YAgSe2 in P3m1; r2SCAN (remark: doubtful); CBM effective mass 0.86 mₑ
Sr2IBr3 in P-4m2, on the lattice of Ba2IBr3; PBEsol; calculated E_gap 3.4 eV
KGaO2 in P63/mmc; PBEsol; static k value 12
Ba2SnOS3 in Immm; r2SCAN; min. optical phonon freq. at Γ (imag. as negative) -41.39 cm^-1
monoclinic Cu2GeS3 in Cc, +1.6% uniaxial strain along [001]; PET-MAD-S 1.6 (machine-learned potential); min. optical phonon freq. at Γ (imag. as negative) 63.79 cm^-1
Ba2SrIn2AsP3 in Cm; SevenNet-0 (machine-learned potential); cell volume per atom 29 Å³ per atom
Ac4N2Te3 in C2/m; HSE06; min. optical phonon freq. at Γ (imag. as negative) 48.26 cm^-1
Zn2SnS4 in I-4, on the lattice of Zn2SnSe4; HSE06 (remark: without LO-TO splitting); highest optical phonon frequency at Γ 325 cm^-1
Ag2Cu5Al in I4/mmm; r²SCAN+SOC; cell volume per atom 13 Å³ per atom
CaZn3SeTe3 in R3m, pressurized to 6 GPa; AK13; calculated E_gap 2.8 eV
La3NOSeS in Cm; r2SCAN; static k value 19
CdZn3Te4 in R3m; r2SCAN (remark: without LO-TO splitting); highest optical phonon frequency at Γ 192 cm^-1
ScCu5 in P6/mmm; PBEsol (remark: without LO-TO splitting); highest optical phonon frequency at Γ 329 cm^-1
La2Rh in Fm-3m; optB88-vdW; E_form -0.5 eV atom⁻¹
CoPt2Cu in P4/mmm; optPBE-vdW; E_form -0.1 eV atom⁻¹
Ti2Os3P2 in R3m; r²SCAN0+SOC; calculated direct band gap 1.212 eV
BaCaNi in P21/m, +2% uniaxial strain along [100]; GAM (remark: without LO-TO splitting); highest optical phonon frequency at Γ 170 cm^-1
Ag2ZnSiSe3S in Pmn21; PET-OMat-S+D3(BJ) (machine-learned potential); bulk modulus B0 59 GPa
La2AgC in R-3m; PBEsol; ΘD (elastic) 204.4 K
SrNaN in Cmcm; PBEsol; calculated E_gap 0.0 eV
CuSb2 in Pnnm; PET-OMAD-S (machine-learned potential); min. optical phonon freq. at Γ (imag. as negative) 64.39 cm^-1
CsRbAg2Te2 in P-3m1; SevenNet-0+D3(BJ) (machine-learned potential); min. optical phonon freq. at Γ (imag. as negative) 30.92 cm^-1
V4TiC4 in I4/m; PBEsol; cell volume per atom 10 Å³ per atom
ScVO2Br2 in Pmm2; r²SCAN+D3(BJ); calculated density 4.179 g/cm³; nearest-neighbor distance averaged over all atoms 2.207 angstrom; mean interatomic distance between scandium and its 4 nearest neighbouring atoms 2.083 angstrom; mean interatomic distance between vanadium and its 4 nearest neighbouring atoms 2.056 angstrom